Calculations on Ba1 F6 Te1 [P2<sub>1</sub>] with a fit to the RPA's screening (on r²SCAN's bands) yield a range-separation parameter of 1.39 Å⁻¹.
Calculations on Rb2CdZn2GeTe6 [C2/c] with r²SCAN yield a net magnetic moment μ of 0.00 Bohr magnetons per atom.
Calculations on the (10-12) surface of LuBO3 [P63/m] with r²SCAN yield an IP of 5.57 eV.
Calculations on Ag1 Au1 Na2 S2 [C2/m] with r²SCANh yield a theoretical E<sub>g</sub> of 2.53 eV.
With r²SCAN, we obtain for Heusler Ni2ZrGa [Fm-3m] a spin polarization of the current (negative for minority spin) of 0.00 %, an ω<sub>p</sub>,min over all directions of 4.27 eV, a highest Drude plasma frequency along any direction of 4.27 eV, an electron mean free path–resistivity product λρ_0 of 9.9 10⁻¹⁶ Ω m², a minimum ρλ over the transport axes of 9.9 10⁻¹⁶ Ω m² and a ρ<sub>0λ</sub> along the worst transport axis of 9.9 10⁻¹⁶ Ω m².
Calculations on half-Heusler TaCoSn with r²SCAN yield a shear modulus of elasticity of 96 GPa and a modulus of elasticity of 243 GPa.
Calculations on As3 Cs4 Ge1 K1 [Pnma] with HSE06 yield a mean atomic volume of 38.9 Å³/atom.
Calculations on Y2AlTeSeBr3Cl2 [Pcc2] with r²SCAN with the gap of HSE06, with independent particles yield a 193 nm k value of the film of 1.18 and a film refractive index at 193 nm of 2.17.
Calculations on CaNi2Cu2Al [Cmmm] with r²SCAN yield an electrical resistivity due to phonon scattering at 300 K in the direction of highest conductivity, calculated with r²SCAN of 6.25 μΩ·cm, a r2SCAN electrical resistivity anisotropy ratio (max/min) of 2.81, a phonon contribution to the resistivity at 77 K (Ziman formula, r2SCAN meta-GGA) of 1.69 μΩ·cm, a temperature coefficient of the phonon-limited resistivity at 300 K in r2SCAN of 0.365 % per K, a τ<sub>Drude</sub> (300 K, r2SCAN) of 19.9 fs and a r2SCAN plasma frequency of 4.76 eV.
Calculations on Ge1 Mg2 N4 Sn1 [Pmn2<sub>1</sub>] with r²SCAN yield a max. k_t² of 6.7 %, a highest longitudinal piezoelectric charge constant of 7.0 pC/N, a maximum longitudinal piezoelectric stress coefficient of 1.28 C m⁻², a maximum e<sub>31</sub>,f of 1.09 C m⁻², a maximum longitudinal piezoelectric voltage coefficient of 69.5 mV m/N and a (e<sub>31</sub>,f²/ε)_max of 12.5 GPa.
With r²SCAN+rVV10, we obtain for Nb2 Zr1 [P-3m1] a density of 7.93 g/cm^3, a decomposition energy (negative if stable) of 72 meV atom⁻¹, an E<sub>coh</sub> per atom of 6.44 eV atom⁻¹ and a density of states at the Fermi level of 1.22 per eV per atom.
With r²SCAN, we obtain for Bi2 Ca1 O6 [P4<sub>2</sub>/mnm] a theoretical E<sub>g</sub> of 0.09 eV.
With r²SCAN+rVV10, we obtain for pyrite-type CdSe<sub>2</sub> a bulk modulus B<sub>0</sub> of 61 GPa.
Calculations on Cs1 Ge1 Sb3 Sn2 [Pnma] (temperature: 900, bands: hse06, carriers: electrons, doping: 19) with perturbation theory (r²SCAN) yield an optical dielectric constant (AMSET input) of 13.5.
Calculations on Se2 Sn1 [R-3m] with r²SCAN+rVV10 yield an enthalpy of formation of -0.44 eV atom⁻¹. Measurements on Se2 Sn1 (P-3m1) find a formation enthalpy of -124.7 kJ/mol (298 K).
With PBEsol, we obtain for Be2Ga2O5 [Ima2] a net magnetic moment μ of 0.00 Bohr magnetons per atom.
With r²SCAN, we obtain for Al1 As1 S1 Zn1 [R3m] a theoretical E<sub>g</sub> of 1.80 eV.
Calculations on Ag2 Ge1 Hg5 S8 [I-4m2] with r²SCAN+rVV10 yield a mean atomic volume of 24.4 Å³/atom.
With r²SCAN, we obtain for Mg1 N2 Zr1 [R-3m] a shear modulus of elasticity of 134 GPa and a modulus of elasticity of 325 GPa.
Calculations on the (111) face of B1 Ir3 Sc1 [Pm-3m] with r²SCAN+rVV10 yield a surface energy γ of 2.48 J/m².
With r²SCAN, we obtain for Al1 Ga12 In1 N14 [R3] a bulk modulus B<sub>0</sub> of 192 GPa.
Calculations on Au [Cmcm] with a learned potential, harmonic, on a structure that the potential relaxed and DFT didn't yield a frequency of the softest zone-centre optic mode with a machine-learning interatomic potential (negative when imaginary) of 13 cm⁻¹, a ML-potential frequency of the top Gamma-point phonon excluding the LO shift of 162 cm⁻¹, a lowest cell-doubling zone-boundary phonon frequency (MLIP, imaginary modes shown as negative) of 8 cm⁻¹, a frequency of the most unstable phonon mode with a machine-learned interatomic potential (negative, or 0 if all modes are stable) of 0 cm⁻¹, a highest phonon wavenumber calculated with a machine-learning force field of 162 cm⁻¹ and a MLIP-predicted mean phonon wavenumber of 96 cm⁻¹.
Calculations on S2 Se2 V1 W1 [P-6m2] with r²SCAN+U+rVV10 yield a frequency of the lowest-lying optical mode of 24 cm⁻¹.
Calculations on Hf1 O6 Ra2 Ti1 [Fm-3m] with G0W0 with spin-orbit coupling yield a theoretical E<sub>g</sub> of 4.13 eV.